According to r2SCAN meta-GGA, V4Al5 in I4/mmm has a bulk modulus of 145 GPa.
According to DFT-LDA, NiSSe (001) in #198 (11.3 Å film) (remark: doubtful: it includes the strain energy of another functional's geometry) has a surface energy of 0.67 J/m².
According to MACE-MPA-0 (machine-learned potential), AuCu₂ (001) in #141 (23.0 Å film) has a surface energy of 0.88 J/m².
At the DFT (PBEsol) level, Cd2Zn3Se5 in R3m shows a volume of 24.6 Å³ per atom.
At the HSEsol level, the (010) surface of InAlBP3 in Imm2 (7.4 Å film) shows a calculated smallest direct gap of 1.200 eV.
At the HSE06 hybrid DFT level, CrLaOSe₂ (010) in #12 (3.9 Å film) (remark: doubtful) shows a calculated band gap of 0.63 eV.
At the HSE06 hybrid DFT level, LaMg₃ (0001) in #194 (5.2 Å film) shows a calculated band gap of 0.00 eV. In the lab, bulk LaMg3 (Fm-3m) shows a band gap of 0 eV (a metal, no gap).
According to HSE06 hybrid DFT, HfO₄V (001) in #14 (4.9 Å film) has an electron affinity of 4.52 eV.
According to r2SCAN meta-GGA, N substituting for O (site 3 of 6) in BaV3O8 in P21/m (1 in 32) has a lattice constant a of 7.393 Å, a lattice constant b of 5.506 Å, a lattice constant c of 8.292 Å, a mean distance from the doped site to its 2 nearest neighbours of 1.764 Å and a change in volume per atom of -0.087 %.
At the HSE06 hybrid DFT level, Mg2Al3GaGe2N8 in Cm shows a calculated band gap of 2.14 eV.
At the DFT (PBEsol) level, a neutral F vacancy (site 1 of 3) in BeF₃Rb in #19 (40-atom cell) shows a net spin moment of the cell of 1 μB and a largest spin moment on one atom of 0.050 μB.
At the GAM level, substitutional Ge on the Ti site in cubic Laves phase Co₂Ti (12.5% Ge) shows a density of states within about 0.4 eV of the Fermi level of 1.464 states/eV per atom, a spin polarisation near the Fermi level of -38.64 %, a net spin moment of the cell of 17.16 μB and a largest spin moment on one atom of 1.475 μB.
According to HSE06 hybrid DFT, Pb substituting for In (site 5 of 6) in In6PAs2Sb3 in P1 (1 in 12) has a calculated gap between filled and empty levels of 0.000 eV.
At the r²SCAN+SOC level, substitutional Al on the Sn site (site 3 of 3) in Ge₁₃Sn₃ in #8 (1 in 6) (remark: doubtful: it includes the strain energy of another functional's geometry) shows a substitution energy of -0.03 eV.
According to r2SCAN meta-GGA, substitutional Pd on the Pt site (next to 4 Pt and 8 W) in PtW in #38 (1 in 18) has a lattice constant a of 4.487 Å, a lattice constant b of 8.467 Å, a lattice constant c of 4.845 Å, a mean distance from the doped site to its 12 nearest neighbours of 2.799 Å and a change in volume per atom of -0.059 %.
According to r2SCAN meta-GGA, a neutral Sn vacancy in Zn2SnAs3 in Cc (36-atom cell) has a mean outward shift of the defect site's first shell of neighbours of -0.772 Å and a largest shift of a host atom of 2.436 Å.
According to DFT (PBEsol), a neutral Cu vacancy in CuHfKS₃ in #63 (36-atom cell) (remark: doubtful) has a net spin moment of the cell of 0.092 μB and a largest spin moment on one atom of 0.009 μB.
According to vdW-DF2, substitutional Pb on the Sb site in Nb₃Sb₂Te₅ in #217 (1 in 8) has a substitution energy of 0.76 eV.
According to r2SCAN meta-GGA, substitutional Co in Cu (12.5% Co) (remark: doubtful: the k-mesh, or the interpolation on it, may be too coarse) has a density of states within about 0.4 eV of the Fermi level of 0.352 states/eV per atom.
At the DFT (PBEsol) level, a sheet of CoMn₂O₆ (remark: doubtful: the moment doesn't fit the electron count, so bands are partly filled on this k-mesh) shows a density of states within about 0.4 eV of the Fermi level of 0.552 states/eV per atom, a spin polarisation near the Fermi level of -11.59 % and a largest spin moment on one atom of 2.507 μB.
According to DFT (PBEsol), the (001) surface of low-temperature orthorhombic NaCN in Pmmn (9.7 Å film) has an ionization energy of 7.02 eV.
According to HSE06 hybrid DFT, a neutral Sn-on-Au antisite defect (next to 3 Bi, 2 Cu and 3 Sn) in Au₂BiCu₂Sn₃ in #156 (32-atom cell, from the pure elements) (remark: doubtful: it includes the strain energy of another functional's geometry) has a formation energy of 0.96 eV.
According to r²SCAN+SOC, GaInSrZn₂ (100) in #107 (8.8 Å film) (remark: doubtful: it includes the strain energy of another functional's geometry) has a surface energy of 0.89 J/m².
At the DFT (PBEsol) level, a (101) film of Ag₄Mg₅Pd (about 13 Å thick ({510} on the underlying cubic axes), with Li for the outermost Ag) shows a work function of 3.34 eV.
At the TASK level, Br₆Cs₂Mn in #225 shows a magnetic moment of 0.33 μB per atom.
At the SevenNet-0+D3(BJ) (machine-learned potential) level, substitutional Sb on the Cd site in Cd₂HgSe₄Zn in #38 (1 in 8) shows a substitution energy of 1.11 eV.
At the r2SCAN meta-GGA level, FeIr₆Ta in #51 (remark: not the ground state) shows a density of 20.00 g/cm³, a mean distance to the nearest neighbour of 2.699 Å, a lattice constant a of 5.471 Å, a lattice constant b of 3.866 Å, a lattice constant c of 10.92 Å and a mean distance from Ta to its 12 nearest neighbours of 2.745 Å.
According to DFT (PBEsol), Al3B5P5As3 in P3m1 has a density of states within about 0.4 eV of the Fermi level of 0.123 states/eV per atom.
According to WC, La substituting for Ba in Ba2MgZn3Si4 in P-4m2 (1 in 8) has a density of states within about 0.4 eV of the Fermi level of 0.241 states/eV per atom.
At the DFT (PBEsol) level, MnSbTi (010) in #62 (7.6 Å film) (remark: doubtful) shows a magnetic moment of 0.64 μB per atom.
According to HSE06 hybrid DFT, Ge₄NiPt₂ (11-20) in #166 (3.9 Å film) has a calculated band gap of 0.00 eV.
According to WC, a neutral Al-on-Na antisite defect in AlNaSe₂ in #122 (32-atom cell) has a calculated widest gap near the Fermi level of 1.008 eV and a calculated gap between filled and empty levels of 1.008 eV.